Calculated properties

Calculations on SrO in P-6m2 with r²SCAN yield a formation energy of -2.77 eV per atom. Measurements on SrO (NaCl type, Fm-3m) find a formation enthalpy of -141.1 kcal/mol.

Calculations on ScMgPt₂ in P4/mmm, No. 123 with r²SCAN yield a formation energy of -1.14 eV per atom.

With GGA-PBEsol, we obtain for Li6Cu4P5 in I-4 a formation energy of -0.36 eV per atom.

Calculations on PdPtAs₄ in P2₁/c, No. 14 with r2SCAN+rVV10 yield a formation energy of -0.48 eV per atom.

Calculations on K5P3S8 in P1 with HSE06+D3 yield a formation energy of -1.02 eV per atom.

Calculations on HfTiRe2 in Fm-3m with r²SCAN yield a formation energy of -0.34 eV per atom.

With r2SCAN+rVV10, we obtain for Ca₃Ge₃H₂ in Cmcm, No. 63 a formation energy of -0.64 eV per atom.

Calculations on KPt₄Ge in P6̄m2, No. 187 with HSE06+D3 yield a formation energy of -0.25 eV per atom.

Calculations on triclinic CaGe₂O₅ with r²SCAN yield a formation energy of -2.28 eV per atom.

With r2SCAN+rVV10, we obtain for rock-salt LaAs in Fm-3m a formation energy of -1.83 eV per atom. When it is measured, the formation enthalpy is -73 kcal/mol (NaCl structure).

With BEEF-vdW, we obtain for SrPr₄Pt₅ in Cmcm, No. 63 a formation energy of -1.07 eV per atom.

With r²SCAN, we obtain for NaPd3O4 in Pm-3n a formation energy of -0.89 eV per atom.

With r2SCAN+rVV10, we obtain for Na₂HfSe₃ in Fddd, No. 70 a formation energy of -1.52 eV per atom.

With r2SCAN+rVV10, we obtain for MoCd₄S₂ in P3m1, No. 156 a formation energy of -0.37 eV per atom.

Calculations on BaAg2CuTe3 in C2/m with r²SCAN yield a formation energy of -0.62 eV per atom.

With r2SCAN+rVV10, we obtain for YSBr in Pmmn, No. 59 a formation energy of -2.30 eV per atom.

With r2SCAN+rVV10, we obtain for BaMgSb₂ in P2₁/m, No. 11 a formation energy of -0.94 eV per atom.

With r²SCAN, we obtain for PbGeTeO6 in P312 a formation energy of -1.44 eV per atom.

With r2SCAN+rVV10, we obtain for TlSbO₂ in C2/c, No. 15 a formation energy of -1.21 eV per atom.

Calculations on YCuAsI in P3̄m1, No. 164 with r²SCAN yield a formation energy of -1.14 eV per atom.

With r²SCAN, we obtain for CsIn(OH)₄ in C2, No. 5 a formation energy of -1.37 eV per atom.

With HSE06, we obtain for Th₂AsON in P3m1, No. 156 a formation energy of -2.43 eV per atom.

With r²SCAN, we obtain for NiCd in P4/mmm, No. 123 a formation energy of 0.08 eV per atom.

Calculations on NaLiNiH₄ in Pmmm, No. 47 with r²SCAN yield a formation energy of -0.26 eV per atom.

With r²SCAN, we obtain for Cs₂AgCl in R3̄m, No. 166 a formation energy of -1.03 eV per atom.

With r2SCAN+rVV10, we obtain for La3Sn in Pm-3m a formation energy of -0.58 eV per atom.

Calculations on LiPd4InGe in P4/mmm with r²SCAN yield a formation energy of -0.56 eV per atom.

With r²SCAN, we obtain for PbZnS₂ in Pnma, No. 62 a formation energy of -0.76 eV per atom.

With r2SCAN+rVV10, we obtain for MgH₂ in Pbcn, No. 60 a formation energy of -0.26 eV per atom. When MgH2 (rutile, P42/mnm) is measured, the formation enthalpy is -75.3 kJ/mol.

Calculations on W₂TcSbSe₅ in Cm, No. 8 with optB86b-vdW yield a formation energy of -0.37 eV per atom.

With r2SCAN+D4, we obtain for LiAs in P3₂21, No. 154 a formation energy of -0.49 eV per atom.

Calculations on NH4AgCl4 in P-4 with vdW-DF-cx yield a formation energy of -0.51 eV per atom.